Simulation summary

## amorphous Si₃N₄ surface terminated with 4.3 NH₂ and 4.3 NH groups per nm², band of the scissor of NH2 bonded to Si (3 modes per cell) at the reacting site before the step N-H* + Hf(NMe2)4 → N-Hf(NMe2)3* + HNMe2, supercell cross-section 1.2 nm²
PBEsol results
remark: not checked against measurements; one small patch, and a learned potential made the glass
absolute IR intensity A per cell (E-field perpendicular to the surface): 67 km/mol

## amorphous InGaZnO4 with 6.9 OH per nm², band of the rock of CH3 bonded to Al (2 modes per cell) at the reacting site before the step O-AlMe(OiPr)* + H2O → O-Al(OH)(OiPr)* + CH4 (earlier: AlMe2(OiPr) monomer binds at O-H and loses Me as CH4), 1.2 nm² cell
r²SCAN+rVV10 results
remark: not checked against measurements; one small patch, and a learned potential made the glass
absolute IR intensity A per cell (E-field perpendicular to the surface): 2.9 km/mol

## AlN(10-10) (bare), band of the antisymmetric Al-N stretch of N bonded to three Al and Si (mixed with the skeletal bend at Al bonded to four N; the higher in wavenumber of 2 such; 2 modes per cell) at the reacting site after the step SiMe3(NMe2) → SiMe3* + NMe2*, supercell cross-section 0.9 nm²
PBEsol results
remark: not checked against measurements; the product may have lower forms
absolute IR intensity A per cell (E-field perpendicular to the surface): 1.1 km/mol

## hydroxylated m-HfO₂(-111) surface (OH coverage: 2.3 nm⁻² terminal, 2.3 nm⁻² bridging), band of the antisymmetric deformation of CH3 bonded to Al and Hf (the higher in wavenumber of 2 such; one mode per cell) at the reacting site after the step O-H* + AlMe3 → O-AlMe2* + CH4, supercell cross-section 1.3 nm²
PBEsol results
remark: not checked against measurements; the product may have lower forms
absolute IR intensity A per cell (E-field perpendicular to the surface): 0.0 km/mol

## hydroxylated (101) face of α-cristobalite SiO₂ with 4.9 OH nm⁻² present as single silanols, band of the Si-O stretch of OH bonded to Si (mixed with the bend of OH bonded to Si; motion of the slab's own bonds; 6 modes per cell) at the reacting site before the step O-SiMe3* + Si2Cl6 → O-Si(SiCl3)Cl2* + SiMe3Cl (earlier: SiMe3(NMe2) binds at O-H and loses NMe2 as HNMe2; SiCl3 = trichlorosilyl), supercell cross-section 1.6 nm²
PBEsol results
remark: not checked against measurements
absolute IR intensity A per cell (E-field perpendicular to the surface): 380 km/mol

## clean Si₀.₅Ge₀.₅(001)-2×1 slab, band of the antisymmetric Si-H stretch of SiH2 bonded to two Si (one mode per cell) at the reacting site after the step Si2H6(g) → Si2H5* + H* (at the two atoms of one dimer (bare Si and bare Si)), supercell cross-section 2.5 nm²
r²SCAN+rVV10 results
remark: not checked against measurements; the product may have lower forms
absolute IR intensity A per cell (E-field perpendicular to the surface): 0.5 km/mol

## bare Ge(001)-2×1, band of the bend of GeH bonded to B and two Ge (mixed with the Ge-B stretch of BH2 bonded to two Ge; skeletal bend at GeH bonded to B and two Ge; the lower in wavenumber of 2 such; one mode per cell) at the reacting site after the step BH3(g) → BH2* + H* (at the two atoms of one dimer (bare Ge and bare Ge)), supercell cross-section 2.6 nm²
r²SCAN+rVV10 results
remark: not checked against measurements; other bonds also changed, which the equation doesn't show; the product may have lower forms
absolute IR intensity A per cell (E-field perpendicular to the surface): 0.4 km/mol

## otherwise H-covered Si(110), band of the bend of SiH bonded to three Si (4 modes per cell) at the reacting site after the step AsH3(g) → AsH2* + H* (at two bonded surface atoms (bare Ge and bare Ge)), 1.3 nm² cell
r²SCAN+rVV10 results
remark: not checked against measurements; the product may have lower forms
absolute IR intensity A per cell (E-field perpendicular to the surface): 1.2 km/mol

## bare Mo(110), band of the wag of CH2 bonded to C and three Mo (one mode per cell) at the reacting site before the step Et* → CH2=CH2* + H* (earlier: Et is adsorbed alone), 1.1 nm² cell
rev-vdW-DF2 results
remark: not checked against measurements
absolute IR intensity A per cell (E-field perpendicular to the surface): 1.7 km/mol

## hydroxylated monoclinic ZrO₂(-111) slab carrying 4.5 bridging OH groups per square nanometer, band of the Hf-O stretch of O bonded to Hf and Zr (one mode per cell) at the reacting site before the step O-H* + O-HfCl3* → (O)2HfCl2* + HCl (earlier: HfCl4 binds at O-H and loses Cl as HCl), supercell cross-section 1.3 nm²
PBEsol results
remark: not checked against measurements
absolute IR intensity A per cell (E-field perpendicular to the surface): 58 km/mol

## pristine Ru(0001), band of the skeletal bend at CH bonded to two C and Ru (mixed with the bend of CH bonded to two C and Ru; the highest in wavenumber of 4 such; 2 modes per cell) at the reacting site after the step RuCp2 → C10H9Ru* + H* (RuCp2 dissociates at a C-H bond of a ring), supercell cross-section 1.0 nm²
PBEsol results
remark: not checked against measurements; the product may have lower forms
absolute IR intensity A per cell (E-field perpendicular to the surface): 0.0 km/mol

## Al₂O₃ (amorphous, surface OH: 7.2 nm⁻²), band of the bend of OH bonded to two Al (the 3rd highest in wavenumber of 3 such; one mode per cell) at the reacting site before the step O-H* + HfCl4 → O-HfCl3* + HCl, supercell cross-section 1.1 nm²
PBEsol results
remark: not checked against measurements; one small patch, and a learned potential made the glass; other bonds also changed, which the equation doesn't show; less sure, as it couples to atoms that were held
absolute IR intensity A per cell (E-field perpendicular to the surface): 6.9 km/mol